First-principles data

Rb4OsO4 (space group C2/m); DFT (r2SCAN); atomic volume: 21.5 Å^3/atom
VRh2Ir (space group Ama2); DFT (r2SCAN); atomic volume: 13.5 Å^3/atom
NiH6I2 (space group C2/m); r2SCAN+rVV10; atomic volume: 18.2 Å^3/atom
InTiF5 (space group Immm); r2SCAN+U; atomic volume: 19.2 Å^3/atom
ScNi4In (space group F-43m); DFT (r2SCAN); atomic volume: 13.3 Å^3/atom
Sr4AgIn3 (space group P4/mmm); DFT (r2SCAN); atomic volume: 32.5 Å^3/atom
La3Pd8In (space group R3m); DFT (r2SCAN); atomic volume: 19.6 Å^3/atom
Cs2EuP4O12 (space group I-4); DFT (r2SCAN); atomic volume: 16.9 Å^3/atom